DFT results

According to r²SCAN, BaCaOS (No. 186) has a cell volume per atom of 26.0 Å³ per atom.
According to r²SCAN, Nb2MoZn (No. 123) (-0.75% uniaxial strain along [110]) has a cell volume per atom of 16.4 Å³ per atom.
According to rev-vdW-DF2, HfSnS2Se2 (No. 164) (remark: without LO-TO splitting) has a top zone-centre optical mode of 332 cm-1.
According to BLYP, SrCu2Te2 (No. 139) has a hole effective mass (harmonic mean over directions) of 0.556 m_e.
At the GGA-PBEsol level, NaSr2InI2Br4 (No. 1) (at 1 GPa) shows a static ε_r of 8.5.
According to M06-SX, Nb2MoCu (No. 123) has a near-Fermi-level density of states (DOS, window half-width ≈ 0.2 eV) of 0.524 states/eV per atom and a mean magnitude of the group velocity on the Fermi surface of 6.002 10⁵ m/s.
According to r2SCAN+rVV10, hexagonal TaB2 has a near-Fermi-level density of states (DOS, window half-width ≈ 0.4 eV) of 0.326 states/eV per atom.
At the GGA-PBEsol level, BaTiF6 (No. 225) shows a cell volume per atom of 21.9 Å³ per atom.